{"compound": "rhombohedral B6Bi", "space_group": "#166", "method": "GGA-PBEsol", "remark": "without LO-TO splitting", "highest Γ-point phonon frequency [cm⁻¹]": 971}
{"compound": "rhombohedral Ir3Ni2", "space_group": "#166", "method": "PET-OMat-S (machine-learned potential)", "remark": "without LO-TO splitting", "highest Γ-point phonon frequency [cm⁻¹]": 250}
{"compound": "cubic SrAg4Sn", "space_group": "#216", "method": "GGA-PBEsol", "remark": "without LO-TO splitting", "highest Γ-point phonon frequency [cm⁻¹]": 215}
{"compound": "tetragonal Ag5CoAl4", "space_group": "#123", "method": "PET-OMat-S (machine-learned potential)", "remark": "without LO-TO splitting", "highest Γ-point phonon frequency [cm⁻¹]": 241}